Calculated properties

amorphous form of InGaZnO4, O atom (bonded to 1 In, 1 Ga and 1 Zn; 2.38 Å from the defect) at interstitial H (charge -1; as a hydroxyl; nearest metals Zn at 2.3 Å, Zn at 2.5 Å, Ga at 2.6 Å, Zn at 2.6 Å and Ga at 2.7 Å) by DFT (r2SCAN) (remark: not checked against measurements; a learned potential made the glass; metals trap two of the electrons, and in HSE06 such forms are almost never as stable as charge +1; without the cell's charged background, about 0.2 eV higher per unit of positive charge; with the core hole its sign may differ) => O 1s XPS binding energy shift (initial-state approximation) referenced to the mean of all O sites in the defect-free film -0.53 eV, initial-state O 1s core-level binding energy shift relative to the same atom in the defect-free structure -0.34 eV